formula  space group  functional  result
BaSrY4O8  Pmc21  r2SCAN  electron DOS effective mass 0.86 m_0; effective density of states in the conduction band at 300 K 2e+19 cm^-3; gap to the next-higher conduction band 0.31 eV; hole effective mass mh* 3.2 m_0; hole DOS mass mdh 3.3 m_0; effective density of states at the valence band edge at 300 K 1.5e+20 cm^-3
K2DyTmS4  P2/m  r2SCAN+rVV10  electron DOS effective mass 1.2 m_0; effective density of states in the conduction band at 300 K 3.2e+19 cm^-3; gap to the next-higher conduction band 0.01 eV; hole effective mass mh* 0.85 m_0; hole DOS mass mdh 1.6 m_0; effective density of states at the valence band edge at 300 K 5.3e+19 cm^-3
BiZnF5  C2/c  r2SCAN  electron DOS effective mass 1.1 m_0; effective density of states in the conduction band at 300 K 2.9e+19 cm^-3; gap to the next-higher conduction band 0.60 eV; hole effective mass mh* 1.6 m_0; hole DOS mass mdh 2.8 m_0; effective density of states at the valence band edge at 300 K 1.2e+20 cm^-3
KHg3F7  C2/m  r2SCAN  electron DOS effective mass 0.43 m_0; effective density of states in the conduction band at 300 K 7.2e+18 cm^-3; gap to the next-higher conduction band 3.66 eV; hole effective mass mh* 3.9 m_0; hole DOS mass mdh 7.4 m_0; effective density of states at the valence band edge at 300 K 5e+20 cm^-3
C10H8F6N8O  Cc  r2SCAN+rVV10  electron DOS effective mass 11 m_0; effective density of states in the conduction band at 300 K 9.5e+20 cm^-3; gap to the next-higher conduction band 0.00 eV; hole effective mass mh* 31 m_0; hole DOS mass mdh 14 m_0; effective density of states at the valence band edge at 300 K 1.2e+21 cm^-3
C6H8O6  P21  r2SCAN+rVV10  electron DOS effective mass 4.9 m_0; effective density of states in the conduction band at 300 K 2.7e+20 cm^-3; gap to the next-higher conduction band 0.12 eV; hole effective mass mh* 9.0 m_0; hole DOS mass mdh 11 m_0; effective density of states at the valence band edge at 300 K 8.6e+20 cm^-3
RaPbSe2  Pmm2  r2SCAN+rVV10  electron DOS effective mass 0.43 m_0; effective density of states in the conduction band at 300 K 7.1e+18 cm^-3; gap to the next-higher conduction band 0.49 eV; hole effective mass mh* 0.51 m_0; hole DOS mass mdh 1.1 m_0; effective density of states at the valence band edge at 300 K 2.7e+19 cm^-3
K2MgMnF6  P4/mmm  r2SCAN+U  electron DOS effective mass 0.53 m_0; effective density of states in the conduction band at 300 K 9.8e+18 cm^-3; splitting between the lowest CB and the next like-spin CB 0.95 eV; hole effective mass mh* 7.0 m_0; hole DOS mass mdh 15 m_0; effective density of states at the valence band edge at 300 K 1.4e+21 cm^-3